According to r²SCAN-L, Pb on the Si site in HfCu₂Si₂ (hafnium copper silicide) [I4/mmm] (1-in-10 replacement) (remark: doubtful: it includes the strain energy of another functional's geometry) has a substitutional energy of 2.68 eV.

At the GGA-PBEsol level, Br substituting for O (next to 1 W) in wolframite-type MgWO4 [P2/c] (1 in 16) shows a substitutional energy of 4.88 eV.

According to GGA-PBEsol, Sn substituting for Pb (site 4 of 4) in Pb7S5Se2 [C2/m] (1 in 21) has a substitutional energy of 0.23 eV.

According to BEEF-vdW, Au substituting for Pt in HfPtNi4 [F-43m] (1 in 4) has a substitutional energy of 0.48 eV.

At the HSE06 level, La on the Nb site in WC-type NbN (1-in-18 replacement) (remark: doubtful: it includes the strain energy of another functional's geometry) shows a substitutional energy of 4.74 eV.

At the r²SCAN level, Ti on the Mo site in TaWMo₂N₄ (tantalum tungsten molybdenum nitride) [P-3m1] (1-in-8 replacement) shows a substitutional energy of -3.48 eV.

At the r²SCAN level, Al substituting for Ni (site 1 of 3) in CoNi7 [P-6m2] (1 in 21) shows a substitutional energy of -1.66 eV.

According to r²SCAN, Mn substituting for Zn in chalcopyrite ZnSnAs2 [I-42d] (1 in 8) has a substitutional energy of 0.13 eV.